## a Σ11(113) grain boundary in Cu with S in hole 1, in a 2-fold cell
PET-MAD (a learned potential) results
segregation energy per defect: 0.0476 eV
excess volume: 0.997 Å

## (10-11) grain boundary in ruthenium doped interstitially with carbon at position 2
DFT-r2SCAN results
segregation energy per defect: -0.726 eV
boundary energy: -0.311 J/m²
excess volume: 0.479 Å
specific resistance: 0.7439 fΩ m²

## a Σ11(113) grain boundary in Cu with C in hole 1, in a 6-fold cell
PET-MAD (a learned potential) results
segregation energy per defect: -0.738 eV
excess volume: 0.180 Å

## a (11-24) grain boundary in Ru with its tight atom taken out
PET-MAD (a learned potential) results
segregation energy per defect: -1.62 eV
boundary energy: 2.01 J/m²
excess volume: 0.325 Å

## Mo Σ5(310) GB with interstitial S (site 1) and substitutional S (compressed site)
DFT-r2SCAN results
segregation energy per defect: -2.14 eV
excess volume: 1.78 Å
specific resistance: 1.597 fΩ m²

## a Σ9(114) grain boundary in Cu with its roomy atom taken out
PET-MAD (a learned potential) results
segregation energy per defect: 0.0501 eV
boundary energy: 1.42 J/m²
excess volume: 0.706 Å

## a Σ3(111) grain boundary in Mo with C in hole 1 and its tight atom taken out, in a 2-fold cell
PET-MAD (a learned potential) results
segregation energy per defect: -1.23 eV
boundary energy: 1.88 J/m²
excess volume: 0.352 Å

## Cu Σ7(111) twist GB with O_i at site 1
PET-MAD (a learned potential) results
segregation energy per defect: -0.486 eV
boundary energy: 0.169 J/m²
excess volume: 0.249 Å